Q: What does DFT (r2SCAN) give for Rb3NpO4 (P2/c)?
A: The valence-band hole effective mass at an angle of 3° to c is 7.5 m_0.

Q: What does r2SCAN+rVV10 give for MgCl2·H2O (Pnma)?
A: The hole effective mass along b is 1.6 m_0, the effective hole mass parallel to a is 9.9 m_0 and the hole effective mass along the c axis is 13 m_0.

Q: What does DFT (r2SCAN) give for LaPaN2Se (I4mm)?
A: The effective hole mass parallel to the ab plane is 0.61 m_0.

Task: estimate the r2SCAN+U result for Ba3Ti3O8 (P-1).
Answer: hole effective mass m_h* at 10° from [010] 0.74 m_0, m* of holes at 9° from the normal to (001) 7.1 m_0 and hole effective mass at 11 degrees from the direction perpendicular to the bc plane 15 m_0

Task: estimate the DFT (r2SCAN) result for KTaSiS5 (P-1).
Answer: hole effective mass m_h* at 4° from [100] 0.65 m_0, m* of holes at 15° from the normal to (001) 1.7 m_0 and hole effective mass m_h* at 22° from [010] 3.3 m_0

Q: What does r2SCAN+rVV10 give for Cs2SnI5Cl (I4mm)?
A: The effective hole mass parallel to the ab plane is 0.69 m_0 and the hole effective mass along the c axis is 21 m_0.

Q: What does r2SCAN+rVV10 give for C17H21N (P-1)?
A: The hole effective mass m_h* at 20° from [010] is 5.6 m_0 and the hole effective mass at 21 degrees from the direction perpendicular to the bc plane is 9.4 m_0.

Q: What does DFT (r2SCAN) give for indium iodate (P63)?
A: The effective hole mass parallel to the ab plane is 29 m_0 and the hole effective mass along the c axis is 6.0 m_0.

Task: estimate the r2SCAN+U+rVV10 result for Tl2CuMnBr5 (Cmc21).
Answer: effective hole mass parallel to a 1.5 m_0 and hole effective mass along the c axis 6.8 m_0

Q: What does r2SCAN+rVV10 give for MoSe3SBr (P-1)?
A: The hole effective mass at 10° from [1−1−1] is 1.3 m_0, the hole effective mass at 19° from [1−11] is 1.6 m_0 and the hole effective mass at 21° from [111] is 3.5 m_0.

Task: estimate the DFT (r2SCAN) result for NaCu2NbS4 (Ama2).
Answer: effective hole mass parallel to a 0.86 m_0, hole effective mass along the c axis 4.2 m_0 and hole effective mass along b 8.1 m_0

Q: What does r2SCAN+U give for LiMnF4 (I41md)?
A: The effective hole mass parallel to the ab plane is 3.6 m_0 and the hole effective mass along the c axis is 4.5 m_0.

Task: estimate the DFT (r2SCAN) result for ordered Mg0.5Cd0.5S (Pmn21).
Answer: effective hole mass parallel to a 0.36 m_0, hole effective mass along the c axis 3.6 m_0 and hole effective mass along b 8.5 m_0

Q: What does r2SCAN+rVV10 give for Rb2Ac2NpS6 (C2/m)?
A: The hole effective mass along b is 3.1 m_0 and the effective hole mass parallel to a is 5.4 m_0.

Q: What does r2SCAN+rVV10 give for Ca2SeAt2 (R-3m)?
A: The effective hole mass parallel to the ab plane is 0.69 m_0 and the hole effective mass along the c axis is 1.9 m_0.

Task: estimate the DFT (r2SCAN) result for Na2Zn2Si2O7 (Ama2).
Answer: hole effective mass along the c axis 2.4 m_0, hole effective mass along b 7.3 m_0 and effective hole mass parallel to a 18 m_0

Task: estimate the DFT (r2SCAN) result for LaBiO2Te (I4mm).
Answer: effective hole mass parallel to the ab plane 0.46 m_0 and hole effective mass along the c axis 46 m_0

Q: What does r2SCAN+rVV10 give for C8H8N2O (P-1)?
A: The hole effective mass m_h* at 9° from [010] is 1.9 m_0 and the hole effective mass m_h* at 9° from [100] is 3.7 m_0.

Q: What does DFT (r2SCAN) give for K2PuAs2O6 (C2/m)?
A: The hole effective mass along b is 1.0 m_0 and the hole effective mass at 4 degrees from the direction perpendicular to the bc plane is 17 m_0.

Q: What does DFT (r2SCAN) give for Sr2IrNbO6 (P21/m)?
A: The hole effective mass along b is 0.68 m_0.

Task: estimate the r2SCAN+U result for Mn4FeO8 (C2/m).
Answer: hole effective mass at 9 degrees from the direction perpendicular to the bc plane 0.55 m_0, hole effective mass along b 1.7 m_0 and valence-band hole effective mass at an angle of 9° to c 2.5 m_0

Q: What does DFT (r2SCAN) give for BaCu3GaS4 (P3221)?
A: The effective hole mass parallel to the ab plane is 1.6 m_0 and the hole effective mass along the c axis is 3.0 m_0.

Task: estimate the DFT (r2SCAN) result for NaZnSiO3(OH) (P212121).
Answer: hole effective mass along the c axis 1.9 m_0, hole effective mass along b 3.3 m_0 and effective hole mass parallel to a 8.1 m_0

Task: estimate the DFT (r2SCAN) result for Li5AmO6 (C2/m).
Answer: hole effective mass along b 2.8 m_0, hole effective mass at 6 degrees from the direction perpendicular to the bc plane 4.8 m_0 and valence-band hole effective mass at an angle of 6° to c 10 m_0